| Compound | Symmetry | Method | Result |
|---|---|---|---|
| tetragonal MgPdCu2 | P4/mmm | r2SCAN meta-GGA | mean Mg Bader volume 5.2 Å³; mean Pd Bader volume 19.9 Å³; mean Cu Bader volume 14.6 Å³ |
| orthorhombic Li2SnTeO6 | Pnn2 | r2SCAN meta-GGA | mean Li Bader volume 3.1 Å³; mean Sn Bader volume 10.0 Å³; mean Te Bader volume 8.5 Å³; mean O Bader volume 14.1 Å³ |
| monoclinic KNaPt(CN)4·3H2O | Cc | r2SCAN+rVV10 | mean H Bader volume 2.1 Å³ |
| monoclinic CuAu5 | C2/m | r2SCAN meta-GGA | mean Cu Bader volume 11.6 Å³; mean Au Bader volume 17.7 Å³ |
| monoclinic Na4Cd3(CO3)4(OH)2 | P21/c | r2SCAN+rVV10 | mean Na Bader volume 8.1 Å³; mean Cd Bader volume 14.4 Å³; mean H Bader volume 1.7 Å³; mean C Bader volume 3.0 Å³; mean O Bader volume 14.6 Å³ |
| tetragonal MgRh2Sn | P4/mmm | r2SCAN meta-GGA | mean Mg Bader volume 5.1 Å³; mean Rh Bader volume 20.3 Å³; mean Sn Bader volume 16.5 Å³ |
| TaAuZn2 | P4mm | r2SCAN meta-GGA | mean Ta Bader volume 15.7 Å³; mean Au Bader volume 19.6 Å³; mean Zn Bader volume 13.6 Å³ |
| CuAu-ordered InGaP2 | P-4m2 | r2SCAN meta-GGA | mean In Bader volume 20.9 Å³; mean Ga Bader volume 15.3 Å³; mean P Bader volume 27.7 Å³ |
| orthorhombic SrCa5Pd6 | Immm | r2SCAN meta-GGA | mean Sr Bader volume 18.3 Å³; mean Ca Bader volume 13.6 Å³; mean Pd Bader volume 29.9 Å³ |
| TiNbMoCo | F-43m | r2SCAN meta-GGA | mean Ti Bader volume 10.1 Å³; mean Nb Bader volume 14.9 Å³; mean Mo Bader volume 19.4 Å³; mean Co Bader volume 15.6 Å³ |
| monoclinic Li2RuCdH6 | Cm | r2SCAN meta-GGA | mean Li Bader volume 3.9 Å³; mean Ru Bader volume 17.9 Å³; mean Cd Bader volume 25.6 Å³; mean H Bader volume 11.8 Å³ |
| monoclinic KGdGe2O6 | C2/c | r2SCAN meta-GGA | mean K Bader volume 18.3 Å³; mean Gd Bader volume 14.7 Å³; mean Ge Bader volume 8.0 Å³; mean O Bader volume 16.4 Å³ |
| triclinic C8H9BrOS | P-1 | r2SCAN+rVV10 | mean C Bader volume 8.7 Å³; mean H Bader volume 6.2 Å³; mean O Bader volume 13.6 Å³; mean S Bader volume 27.8 Å³; mean Br Bader volume 34.0 Å³ |
| orthorhombic In4Te3 | Pnnm | r2SCAN+rVV10 | mean In Bader volume 26.1 Å³; mean Te Bader volume 40.1 Å³ |
| Cr2ZnC | P63/mmc | r2SCAN meta-GGA | mean Cr Bader volume 10.0 Å³; mean Zn Bader volume 15.6 Å³; mean C Bader volume 9.5 Å³ |
| SiO2 | P21/c | r2SCAN meta-GGA | mean Si Bader volume 2.7 Å³; mean O Bader volume 18.9 Å³ |
| cubic ScNiCuGa | F-43m | r2SCAN meta-GGA | mean Sc Bader volume 10.0 Å³; mean Ni Bader volume 15.5 Å³; mean Cu Bader volume 14.7 Å³; mean Ga Bader volume 15.6 Å³ |
| orthorhombic Rb5AsS4Cl2 | Amm2 | r2SCAN+rVV10 | mean Rb Bader volume 28.7 Å³; mean As Bader volume 14.5 Å³; mean S Bader volume 36.9 Å³; mean Cl Bader volume 37.6 Å³ |
| tetragonal RuRh2Al3 | P4/mmm | r2SCAN meta-GGA | mean Ru Bader volume 21.9 Å³; mean Rh Bader volume 21.2 Å³; mean Al Bader volume 5.0 Å³ |
| hexagonal Y10Sb3Te3 | P-62m | r2SCAN+rVV10 | mean Y Bader volume 20.4 Å³; mean Sb Bader volume 39.3 Å³; mean Te Bader volume 37.5 Å³ |
| SrAg2In3 | C2/m | r2SCAN meta-GGA | mean Sr Bader volume 21.3 Å³; mean Ag Bader volume 25.8 Å³; mean In Bader volume 25.9 Å³ |
| triclinic C10H8N2O4S | P-1 | r2SCAN+rVV10 | mean C Bader volume 9.9 Å³; mean H Bader volume 4.8 Å³; mean O Bader volume 17.1 Å³; mean N Bader volume 17.5 Å³; mean S Bader volume 3.7 Å³ |
| monoclinic Au5Zn | C2/m | r2SCAN meta-GGA | mean Au Bader volume 18.1 Å³; mean Zn Bader volume 11.7 Å³ |
| monoclinic Rb3Ce2USe6 | C2/m | r2SCAN+rVV10 | mean Rb Bader volume 28.9 Å³; mean Ce Bader volume 21.8 Å³; mean U Bader volume 23.1 Å³; mean Se Bader volume 39.9 Å³ |